Computed values

At the HSE06 level, 2H-MoS₂ (#194) shows a calculated smallest direct band-gap energy E_g,dir of 2.08 eV.
According to HSE06, SnP2S6 (R3) has a calculated smallest direct band-gap energy E_g,dir of 2.22 eV.